Calculated properties

At the DFT (r2SCAN) level, RuPd<sub>3</sub>Pt<sub>2</sub>Si<sub>3</sub> (Pm, no. 6) shows a unit cell dimension a of 6.147 Å, a lattice parameter b of 3.685 Å, a c of 6.191 Å, a crystal density of 11.41 g cm⁻³, a mean nearest-neighbour distance of 2.410 Å and a lattice angle β of the conventional cell of 111.8 °.
According to DFT-PBEsol, AlInS<sub>3</sub> (R3c, no. 161) ((0001)-plane biaxial strain: +1%) has a unit cell dimension a of 6.365 Å, a c of 16.68 Å, a crystal density of 4.052 g cm⁻³, a mean nearest-neighbour distance of 2.435 Å, a minimum first-shell distance around S of 2.409 Å and a longest S–neighbour distance in the first coordination sphere of 2.691 Å.